First-principles data

A neutral vacant O site (Va_O) (site 2 of 2) in Li2MnSiO4 (lithium manganese silicate) (Fmm2) (32-atom cell, chemical potentials of the pure elements) was studied in PBEsol, where its defect formation energy equals 5.67 eV. A neutral Ge-on-Sn antisite (next to 3 S and 3 Se) in a sheet of Sn2GeS2Se4 (27-atom cell, from the pure elements) was studied in PBEsol (remark: doubtful), where its defect formation energy equals 0.62 eV. Within PET-OMAD-S (machine-learned potential), a neutral Sn interstitial (Sn_i) in Mg2SnGeO6 (R3) (40-atom cell, chemical potentials of the pure elements) is found to have a defect formation energy of 6.59 eV. A neutral vacant Ga site (Va_Ga) (site 4 of 4) in InGa4AlN6 (P3m1) (36-atom cell, chemical potentials of the pure elements) was studied in PET-OMat-S (machine-learned potential), where its defect formation energy equals 6.98 eV. Within MACE-MPA-0 (machine-learned potential), a neutral vacant Sn site (Va_Sn) (site 1 of 3) in SnGe (P3m1) (supercell of 24 atoms, under germanium-rich conditions) is found to have a defect formation energy of 1.38 eV. A neutral N interstitial defect (N_i) in spinel cobalt(II,III) oxide (supercell of 28 atoms, under cobalt-rich conditions) was studied in PBE, where its defect formation energy equals 3.69 eV. Within r²SCAN+D4, a neutral In-on-Ga antisite defect (In_Ga) (next to 1 As and 3 Sb) in In2Ga2AsSb3 (P1) (32-atom cell, chemical potentials of the pure elements) (remark: doubtful: it includes the strain energy of another functional's geometry) is found to have a defect formation energy of -0.02 eV. Within r2SCAN, a neutral Ti-on-Au antisite defect (Ti_Au) in beta-Ti3Au (supercell of 32 atoms, under titanium-rich conditions) is found to have a defect formation energy of 0.84 eV. Within LDA, a neutral In-on-Li antisite in LiIn (Pm-3m) (32-atom cell, In-rich) is found to have a defect formation energy of 0.51 eV. A neutral vacant Te site (Va_Te) in AgAlTe2 (silver aluminum telluride) (R-3m) (52-atom cell, chemical potentials of the pure elements) was studied in LDA (remark: doubtful: it includes the strain energy of another functional's geometry), where its defect formation energy equals 1.16 eV. Within PBEsol, a neutral vacant Ga site (Va_Ga) (site 3 of 4) in Ga3P2As (P-4m2) (24-atom cell, chemical potentials of the pure elements) is found to have a defect formation energy of 4.27 eV. A neutral In-on-Al antisite (site 3 of 3) in In3Al3P5As (P3m1) (36-atom cell, from the pure elements) was studied in PBEsol, where its defect formation energy equals 0.54 eV. Within r2SCAN, a neutral Se-on-Fe antisite defect (Se_Fe) in marcasite-type iron diselenide (supercell of 24 atoms, under iron-rich conditions) is found to have a defect formation energy of 5.07 eV. A neutral Cd interstitial in CdHg4S5 (I-4m2) (30-atom cell, from the pure elements) was studied in LDA (remark: doubtful: it includes the strain energy of another functional's geometry), where its defect formation energy equals 1.98 eV. A neutral vacant C site (Va_C) in SiC (silicon carbide) (R3m) (+2% biaxial (111) strain, 54-atom supercell, C-rich conditions) was studied in MACE-MPA-0+D3(BJ) (machine-learned potential), where its defect formation energy equals 3.31 eV. Within PBE, a neutral O interstitial defect (O_i) in Ag3CuI4 (P-43m) (32-atom cell, chemical potentials of the pure elements) is found to have a defect formation energy of 0.85 eV. Within MACE-MPA-0 (machine-learned potential), a neutral Zn vacancy in ZnCdTe2 (I-42d) (32-atom cell, from the pure elements) is found to have a defect formation energy of 1.40 eV. Within PBE, a neutral vacant Ge site (Va_Ge) (3-fold site) in SnSi4C3Ge2 (P3m1) (30-atom cell, chemical potentials of the pure elements) is found to have a defect formation energy of -0.79 eV. Within r²SCAN+SOC, a neutral vacant Sb site (Va_Sb) in ThSbSe (P4/nmm) (24-atom cell, chemical potentials of the pure elements) (remark: doubtful: it includes the strain energy of another functional's geometry) is found to have a defect formation energy of 0.85 eV. Within PBEsol, a neutral vacant Lu site (Va_Lu) in LuH2 (lutetium dihydride) (I4/mmm) (-2% biaxial (001) strain, 24-atom supercell, H-rich conditions) is found to have a defect formation energy of 1.51 eV. Within PBE+D3(BJ), a neutral vacant S site (Va_S) (site 5 of 6) in Sn2S3Se (P3m1) (36-atom cell, chemical potentials of the pure elements) is found to have a defect formation energy of 1.46 eV. Within PET-OMat-S (machine-learned potential), a neutral Mg vacancy in CdMgS2 (P3m1) (36-atom cell, from the pure elements) is found to have a defect formation energy of 5.61 eV. Within PBE+D3(BJ), a neutral Li interstitial in Hf2Zr2SnS10 (P-3m1) (45-atom cell, from the pure elements) is found to have a defect formation energy of -1.75 eV. Within SCAN, a neutral Ge-on-Si antisite defect (Ge_Si) (site 1 of 2) in SnGe9Si2 (P3m1) (36-atom cell, chemical potentials of the pure elements) (remark: doubtful: it includes the strain energy of another functional's geometry) is found to have a defect formation energy of -0.11 eV.